DFT results

| formula | case | theory | remark | result |
|---|---|---|---|---|
| clean molybdenum (110) surface | Mo(CO)6 adsorbed on a full inhibitor layer of diethyl sulfide (bound by Et2S → C2H5S* + C2H5*; 2.6 per nm²), less one molecule per cell,, cell footprint 1.54 nm², gas pressure set to 10 Pa | transition-state theory on rev-vdW-DF2//r²SCAN+rVV10 | not checked against measurements; the adsorbed molecule has taken so much charge that it has all but reacted; the inhibitors move aside, over an unknown barrier; the reference layer relaxed to a lower form; with estimated vibrations | log10(equilibrium coverage) of the molecularly adsorbed species at 250 °C, as a fraction of sites and with reactions neglected 0.0 |
| non-crystalline SiO2 with 4.1 surface OH groups per square nanometer | reaction C4H7O2* + H2 → nPrCOOH + H* at a full inhibitor layer of butanoic acid (bound by nPrCOOH + OH* → C4H7O2* + H2O; 3.4 per nm²), cell footprint 1.45 nm², gas pressure set to 10 Pa | transition-state theory on r²SCAN+rVV10 | this method missed its lab check on layers' densities and losses; a lower path may exist; one patch of a glass that a learned potential made; the loss may only thin the layer; the saddle covers only part of the step; the slab has a lower form | log10(net TOF / s⁻¹) at 150 °C, without competing reactions -15.5; log10(net TOF / s⁻¹) at 250 °C, without competing reactions -12.1; log10(net TOF / s⁻¹) at 350 °C, without competing reactions -9.9; log10(net TOF / s⁻¹) at 450 °C, without competing reactions -8.2 |
| H-terminated Si0.5Ge0.5(100)-(2×1) (one H per dimer atom) | reaction MoOCl4 → MoOCl3* + Cl* (opening one of the surface's Si-Ge bonds), cell footprint 1.22 nm², gas pressure set to 10 Pa | transition-state theory on rev-vdW-DF2//r²SCAN+rVV10 | this method missed its lab check on sticking probabilities; a lower path may exist; a spin crossing wasn't calculated; a structure isn't fully relaxed; an electron probably moves on adsorption; its electronic state is in doubt; one random arrangement of the alloy; other bonds change too; with estimated vibrations | lg(k/s⁻¹) for the reaction starting from the adsorbed state, 250 °C 3.3 |
| TiN(111) fully covered by NH groups sitting where the next N atoms would be | tetrakis(ethylmethylamido)hafnium adsorbed, surface cell area 1.47 nm² | r²SCAN+rVV10 | - | adsorption-induced change in cell dipole moment, positive with the positive end outward -0.02 e Å; work-function shift on adsorption 0.03 eV; ZPE correction to E_ads 0.04 eV; harmonic-limit adsorption entropy at 250 °C, 1 bar -229 J/(mol K) |
| non-crystalline HfO2 with 6.7 surface OH groups per square nanometer | reaction HfCl4 → HfCl3* + Cl* at a full inhibitor layer of butyl(dimethylamino)dimethylsilane (bound by SiMe2(nBu)(NMe2) + H* → SiC6H15* + C2H7N; 2.5 per nm²), less one molecule per cell,, surface cell area 1.19 nm² | rev-vdW-DF2//r²SCAN+rVV10 | not checked against measurements; one patch of a glass that a learned potential made | reaction energy to the adsorbed products, relative to the separated reactants -0.88 eV |
| clean ruthenium (0001) surface | tetrakis(dimethylamido)hafnium adsorbed on a full inhibitor layer of butylsilane (bound by SiH3(nBu) → SiC4H10* + H2; 6.3 per nm²), surface cell area 1.57 nm² | transition-state theory on optB88-vdW//r²SCAN+rVV10 | not checked against measurements; the reference layer relaxed to a lower form; with estimated vibrations | log10 of the molecular desorption rate constant in s⁻¹ at 150 °C 10.1; log10 of the molecular desorption rate constant in s⁻¹ at 250 °C 11.8; log10 of the molecular desorption rate constant in s⁻¹ at 350 °C 13.0 |
| F-terminated amorphous Al2O3 (7.2 F nm⁻²) | reaction F* + MoCl5 → Cl* + MoFCl4 at a full inhibitor layer of aniline (bound by aniline → aniline*; 0.9 per nm²), surface cell area 1.11 nm² | HSE06-D3(BJ)//r²SCAN+rVV10 | not checked against measurements; from a constrained structure, not a true saddle; one patch of a glass that a learned potential made; the products lie above the transition state; the slab has a lower form | transition-state energy referenced to the reactants at infinite separation -0.46 eV; shift of the transition-state energy by the inhibitor, inhibited less uninhibited surface, each at its best site 0.17 eV |
| hydroxylated (-111) surface of monoclinic ZrO2, with 4.5 bridging OH groups per nm² | reaction Zr(NMe2)4 → Zr(NMe2)3* + NMe2* (Zr(NMe2)4 = tetrakis(dimethylamido)zirconium) at a full inhibitor layer of aniline (bound by aniline + OH* → C6H6N* + H2O; 2.3 per nm²), less one molecule per cell,, surface cell area 1.33 nm² | r²SCAN+rVV10 | not checked against measurements; other bonds change too | reaction energy to the adsorbed products, relative to the separated reactants -2.53 eV |
| clean tungsten (110) surface | reaction MoCl5 → MoCl4* + Cl* at a full inhibitor layer of butanethiol (bound by BuSH → C4H9S* + ½ H2; 6.1 per nm²), surface cell area 1.48 nm² | r²SCAN+rVV10 | not checked against measurements; the inhibitors move aside, over an unknown barrier; the top may be a constrained point on the way into the layer | transition-state energy referenced to the reactants at infinite separation 1.73 eV; shift of the transition-state energy by the inhibitor, inhibited less uninhibited surface, each at its best site 8.49 eV |
| distorted bare cubic TaN(100) surface | tetrakis(dimethylamido)hafnium adsorbed, surface cell area 1.54 nm² | optB88-vdW//r²SCAN+rVV10 | not checked against measurements; a structure isn't fully relaxed; includes a rearrangement of the surface; its electronic state is in doubt; the ideal slab's distortion is peculiar to this cell | molecular adsorption energy, E(surface + molecule) − E(surface) − E(molecule) -3.75 eV |
| clean copper (111) surface | dicarbonyl(cyclopentadienyl)cobalt adsorbed on a full inhibitor layer of aniline (bound by aniline → C6H6N* + ½ H2; 5.4 per nm²), less one molecule per cell,, surface cell area 1.48 nm² | optB88-vdW//r²SCAN+rVV10 | not checked against measurements | molecular adsorption energy, E(surface + molecule) − E(surface) − E(molecule) -0.59 eV |
| amorphous Si3N4 with 4.3 NH2 and 4.3 NH per nm² | reaction CCTBA → Co2(CO)5(C6H10)* + CO (CCTBA = dicobalt hexacarbonyl tert-butylacetylene), 1.16 nm² cell | HSE06-D3(BJ)//r²SCAN+rVV10 | r2SCAN+rVV10 missed its lab check on barriers; a lower, reacted state exists; its edge-sharing tetrahedra may be unusually reactive; its electronic state is in doubt; one patch of a glass that a learned potential made; the adsorbed and transition states count from slightly different forms of the surface; the reference surface relaxed to a lower form; the slab has a lower form | E_TS − E_IS, with the adsorbed state as initial state (IS) 1.34 eV |